DFT results

| Crystal | Symmetry | Functional | Remark | Result |
|---|---|---|---|---|
| ordered In$_{0.8}$Al$_{0.2}$P | R3m | BEEF-vdW | - | hole effective mass (harmonic mean over directions) 0.170 m_0 |
| sodium aluminum hydride Na$_2$AlH$_5$ | P4/mmm | PBEsol+D3(BJ) | - | hole effective mass (harmonic mean over directions) 0.824 m_0 |
| calcium zinc hafnium oxide CaZnHf$_2$O$_6$ | Imm2 | r2SCAN | - | hole effective mass (harmonic mean over directions) 1.144 m_0 |
| cesium yttrium cadmium chloride CsYCdCl$_6$ | P312 | r2SCAN | doubtful | hole effective mass (harmonic mean over directions) 7.184 m_0 |
| Sr$_2$Li$_2$AsPO$_8$ | Amm2 | M11-L | - | hole effective mass (harmonic mean over directions) 3.171 m_0 |
| Mg$_2$SiGeAs$_4$ | I$\bar{4}$ | PBEsol | - | hole effective mass (harmonic mean over directions) 0.197 m_0; Voigt–Reuss–Hill shear modulus 25.91 GPa; Young's modulus (Voigt–Reuss–Hill average) 67.91 GPa; frequency of the highest optical mode at Γ in the computed cell 381.4 cm⁻¹; E$_{mix}$ (ref. MgSiAs$_2$ and MgGeAs$_2$, both I$\bar{4}$2d) -0.416 meV/atom; polycrystalline Poisson's ratio ν (Hill average) 0.310 |
| orthorhombic ordered In0.25Ga0.25Al0.5Sb | Amm2 | HLE17 | doubtful: the gap is so narrow that the bands may be inverted | hole effective mass (harmonic mean over directions) 0.084 m_0 |
| NaLi2P | R3m | TASK | doubtful | hole effective mass (harmonic mean over directions) 0.606 m_0 |
| Cs$_2$TaSI$_5$ | I4mm | r²SCAN+rVV10+SOC | - | hole effective mass (harmonic mean over directions) 0.724 m_0 |
| SnPb$_4$Se$_4$Te | R3m | rVV10 | doubtful | hole effective mass (harmonic mean over directions) 0.115 m_0 |
| AlGa$_3$Sb$_3$As | Pm | TASK | - | hole effective mass (harmonic mean over directions) 0.149 m_0 |
| GeCd2Zn3O6 | R3 | r2SCAN | - | hole effective mass (harmonic mean over directions) 0.851 m_0 |
| Au$_2$AsPO$_8$ | C2 | r²SCAN+D3(BJ)-ATM | doubtful | hole effective mass (harmonic mean over directions) 2.537 m_0 |
| ordered In$_{0.5}$Ga$_{0.5}$Se | P2$_1$/m | HLE16 | - | hole effective mass (harmonic mean over directions) 0.876 m_0 |
| Sc3GaAl2N6 | P-3m1 | r2SCAN | - | hole effective mass (harmonic mean over directions) 0.659 m_0; Voigt–Reuss–Hill shear modulus 144.8 GPa; Young's modulus (Voigt–Reuss–Hill average) 360.0 GPa; single-crystal elastic constant C11 469.2 GPa; single-crystal elastic constant C12 135.0 GPa |
| Cd$_3$HgS$_3$Te | Cm | r²SCAN+D3(BJ)-ATM | doubtful | hole effective mass (harmonic mean over directions) 0.237 m_0 |